Computed values

Crystal & Method & In-P distance to the leaving ligand in the reactant [Å] & Total Wiberg-Mayer bond order to the leaving ligand & Relaxed force constant of the bond that breaks [N/m] & Bader charge on the leaving ligand in the reactant [e] & Electronic dissociation energy to unrelaxed fragments [kJ/mol] \\
\hline
the gas-phase reaction InF3(PMe3) → InF3 + PMe3 & PBE0-D3(BJ) & 2.586 & 0.61 & 99 & 0.34 & 213 \\